Simulation summary

| formula | space group | theory | remark | E_f [eV per atom] | observed |
|---|---|---|---|---|---|
| NiAuIn2 | P-3m1, #164 | HSE | - | -0.20 | - |
| MgLu2SiO6 | I4/m | MS-PBEl | - | -2.99 | - |
| Pd9Ag2Au | P-3m1, #164 | GGA-PBEsol | - | -0.03 | - |
| AuSnAs | R3m | HSE | doubtful: it includes the strain energy of another functional's geometry | -0.05 | - |
| Mg6SeO5 | P31m, #157 | GGA-PBEsol | - | -2.40 | - |
| Ti2O | Cmcm, #63 | LDA | - | -2.12 | - |
| CeSn3O8 | Pm-3m, #221 | r²SCAN | - | -2.02 | - |
| CaCu2Zn2B | P4/mmm, #123 | vdW-DF-cx | - | -0.08 | - |
| Ca2AuIn | P4/mmm | r²SCAN | - | -0.69 | - |
| Ti2Si3C5 | P3m1, #156 | r²SCAN | - | -0.30 | - |
| Ru2CuAl | Fm-3m, #225 | GGA-PBEsol | - | -0.06 | - |
| SrCo3Ga2 | P6/mmm, #191 | GGA-PBEsol | - | -0.15 | - |
| Be5Cu | F-43m, #216 | MACE-MPA-0 (machine-learned potential) | - | -0.07 | - |
| SnPbGe2 | P-4m2, #115 | PET-OMAD-S (machine-learned potential) | - | 0.16 | - |
| TaNi6Cu | P-6m2, #187 | HSE | doubtful: it includes the strain energy of another functional's geometry | -0.03 | - |
| Pt2Si | I4/mmm, #139 | SCAN | - | -0.92 | formation enthalpy -213.4 kJ/mol |
| HgSnCl6 | R-3 | GGA-PBEsol | - | -0.82 | - |
| RbBiOTe | R3m, #160 | r2SCAN+rVV10 | - | -0.92 | - |
| V2Mn3Al | P4/mmm, #123 | AM05 | doubtful: it includes the strain energy of another functional's geometry | -0.10 | - |
| CaIrSn | P4/nmm | MACE-MPA-0 (machine-learned potential) | - | -0.54 | - |
| Ta2Zr2GeSi | P4mm, #99 | PET-OMat-S (machine-learned potential) | - | -0.29 | - |
| Ti3Ta3Si4 | Amm2 | GAM | doubtful: it includes the strain energy of another functional's geometry | -1.04 | - |
| Hf2ZrTaN4 | Pmm2 | PET-MAD-S 1.6 (machine-learned potential) | - | -1.78 | - |
| Na2TlPO4 | I-42m, #121 | GGA-PBEsol | - | -1.98 | - |